According to MACE-MPA-0 (machine-learned potential), VW2Si3Ge3 in Cm has an aggregate shear-wave velocity V_S of 3.849 km s⁻¹ and a Debye temperature from elastic wave velocities of 522.6 K.